Computed values

vdW-DF-C09 run on Ta2GaSi (P63/mmc) finished: density of states within about 0.2 eV of the Fermi level = 0.549 states/eV per atom
r²SCAN run on Mg2BaP2O8 (P-3), (0001) in-plane biaxial strain of -1% (remark: doubtful) finished: hole mass (harmonic mean over directions) = 8.610 m_e